* BaAg2SiTeS2Se in Cm: BLYP (remark: doubtful: the cell and its end members may not have kept one structure) energy of mixing from BaAg2SiS3Se and BaAg2SiTe3Se in the Cm structure 13.62 meV/atom